First-principles data

a-InGaZnO4 (low density, 4.75 g/cc), O atom (bonded to 1 In and 2 Ga; 3.10 Å from the defect) at interstitial H (charge +1; as a hydroxyl; nearest metals Ga at 2.4 Å, In at 2.7 Å, Ga at 3.3 Å, Zn at 3.5 Å and Ga at 3.7 Å); LAK on r²SCAN geometries (remark: such values missed their lab check; a learned potential made the glass); C_Q(¹⁷O) 3.41 MHz